With LDA, we obtain for a bilayer of α-In₂Se₃-type In₂S₃, top layer fourfold side down and bottom layer fourfold side up, sliding from AcBbA BcCaB to AcBbA CaAbC stacking (+4% in-plane biaxial strain, sites labeled bottom to top, uppercase for anions and lowercase for cations) (remark: the same calculation in r2SCAN+rVV10 missed its lab check) a domain wall (DW) width (shear type, Frenkel-Kontorova estimate) of 2.71 nm.
Calculations on a bilayer of GaSe-type GaInS2 (S-Ga-In-S from the bottom) on GaSe-type GaInS2 (S-In-Ga-S from the bottom) sliding from AbbA BccB to AbbA CaaC stacking (anion positions in capital letters, lowest atomic plane first) with rev-vdW-DF2 (remark: the same calculation in r2SCAN+rVV10 missed its lab check) yield a domain wall (DW) width (shear type, Frenkel-Kontorova estimate) of 3.62 nm.